Calculated properties

## Si(111), with one F on each top Si atom, etch step (*Si)3Si• + SF6(g) → (*Si)3SiF + SF5(g) (the dangling bond taking F from SF6), 1.15 nm² cell
r²SCAN+rVV10 results
remark: not checked against measurements
adsorption energy before reaction (negative if bound): -0.22 eV
reaction energy (from the separated reactants to the separated products): -1.36 eV
reaction energy (from the separated reactants to the adsorbed products, before desorption): -1.52 eV
desorption energy of the gaseous product: 0.16 eV

## α-cristobalite SiO2(101) with single silanols (one OH per surface Si) at 4.9 per nm², reaction O-SiPh(OMe)2* + H2O → O-SiPh(OH)(OMe)* + MeOH (co-reactant's ligand exchange; following O-H* + SiPh(OMe)3 → O-SiPh(OMe)2* + MeOH; the grafted Si is bonded to one O of the surface), slab model with a 1.63 nm² lateral cell
rev-vdW-DF2//r²SCAN+rVV10 results
remark: not checked against measurements
adsorption energy before reaction (negative if bound): -0.72 eV
reaction energy (from the separated reactants to the separated products): 0.10 eV
reaction energy (from the separated reactants to the separated products, at the best site found): -0.03 eV
reaction energy (from the separated reactants to the adsorbed products, before desorption): -0.61 eV
desorption energy of the gaseous product: 0.71 eV